DFT results

At the MEAM (force field) level, iron (Fe) in I4/mmm (-1% (100) biaxial strain) shows a strain energy Es of 2.384 meV per atom and an average of the two in-plane principal stresses (tension taken as positive) of -3.297 GPa. At the GGA-PBEsol level, Mg₂PtAg in P4/mmm (+3.6% [100]/[001] shear strain) (remark: doubtful) shows a strain energy Es of 4.873 meV per atom.